clean TiN(100) surface, reaction MoF6 → MoF5* + F* at a full inhibitor layer of aniline (bound by aniline → C6H6N* + ½ H2; 4.5 per nm²), 10 Pa gas pressure, 1.78 nm² cell
functional: transition-state theory on r2SCAN+rVV10
remark: not checked against measurements; from a constrained structure, not a true saddle; the adsorbed precursor is ionized, so this holds only at about one per cell; the rate leaves out the wait in a deeper state, so may be far too fast; the top may be a constrained point on the way into the layer; with estimated vibrations
Arrhenius E$_a$ of the reaction from the adsorbed state at 400 °C: 1.49 eV
log10 of the pre-exponential factor for the reaction from the adsorbed state in s⁻¹ at 400 °C: 12.2
decadic logarithm of the rate coefficient in s⁻¹ for reaction out of the adsorbed state at 400 °C: 1.0

clean Si$_{0.75}$Ge$_{0.25}$(001)-(2×1) surface, pseudomorphically strained to Si (−1.0% strain), reaction SiH2Cl2(g) → SiHCl2* + H* (dissociative adsorption; SiHCl2 goes to the Ge atom and H to the Si atom) at the two atoms of one dimer (bare Si and bare Ge), A = 2.36 nm² per surface cell
functional: rev-vdW-DF2//r2SCAN+rVV10
remark: not checked against measurements; one random arrangement of the alloy
precursor-state adsorption energy before reaction (negative = bound): -0.46 eV
ΔE$_{rxn}$ from the separated reactants to the product: -1.83 eV

ZrCp(NMe2)3 adsorbed on amorphous Al2O3 with 7.2 OH per nm², coverage 0.45 per nm², reacted: ZrC11H24N3 (with H from the surface, on O)
functional: r2SCAN+rVV10
remark: not checked against measurements; one small patch, and a learned potential made the glass; the surface is metastable, as it has a lower form; other products may be lower
reactive adsorption energy relative to the gas-phase molecule (negative = exothermic): -2.46 eV

a free-standing (112) film of 6 cation layers cut from anatase (I41/amd) TiO2, with 1 HF taken up on each face per 29 Å² cell
functional: one-shot HSE06 on r2SCAN+rVV10 orbitals and geometries
remark: not checked against measurements; sensitive to the arrangement of H; one-shot gaps come out too wide in this compound; the k-mesh can miss a band edge
EA (average of both surfaces): 4.69 eV
computed energy band gap (counting any surface states): 4.27 eV

elementary step MoO$_2$NBr* → MoO$_2$N* + Br* on β-Mo$_2$N(001) (Mo/N termination)
functional: r2SCAN+rVV10//rev-vdW-DF2
remark: the same calculation in rev-vdW-DF2 missed its lab check
activation energy (E$_a$) relative to the adsorbed reactant state: 0.02 eV

amorphous Si$_3$N$_4$ slab bearing 4.3 NH$_2$ and 4.3 NH per square nanometer of surface, band of the antisymmetric N-H stretch of NH2 bonded to Si (the higher in wavenumber of 2 such; one mode per cell), in-plane cell area of 1.2 nm²
functional: GGA-PBEsol
remark: not checked against measurements; one small patch, and a learned potential made the glass
surface-normal component of the infrared intensity per cell: 4.0 km/mol

a-SiO$_2$ (4.1 F/nm²), C atom (in C3H6O; bonded to O and 2 C, and to O of the surface) of reacted acetone (inserted into a surface Si-O bond), surface concentration Γ = 0.69 nm⁻²
functional: r2SCAN ΔSCF on r2SCAN+rVV10 geometries
remark: its lab check passed, but had no case like this; one small patch, and a learned potential made the glass; the surface is metastable, as it has a lower form; other products may be lower
C 1s BE (vs. E$_{vac}$ of the adsorbate-free surface, one-point calibration to experiment): 294.47 eV

isolated neutral Na–V atom pair, sodium projectile, vanadium target at rest, energies in the laboratory system, classical scattering by the repulsive branch of the lowest state identified
functional: scalar-relativistic r2SCAN
remark: not checked against measurements
stopping cross section due to elastic nuclear collisions at 145 eV: 177 eV Å²
stopping cross section due to elastic nuclear collisions at 435 eV: 279 eV Å²
stopping cross section due to elastic nuclear collisions at 1451 eV: 429 eV Å²
stopping cross section due to elastic nuclear collisions at 4354 eV: 571 eV Å²